Computed values

r2SCAN gives Nb2Pt [P4/nmm] a minimum optical phonon frequency ω_min at the Γ point (imaginary modes negative) of 71.65 cm-1.